Computed values

[rev-vdW-DF2] GaMe3 adsorbed on bare C54-TiSi2(001), adsorbed as the whole molecule, 0.64 per square nanometre (remark: the thin slab distorts; the surface is metastable, as it has a lower form; at best metastable, as a reacted form is lower in r2SCAN+rVV10): shortest bond length between an Ga atom of the adsorbate and an Si atom of the surface = 2.48 Å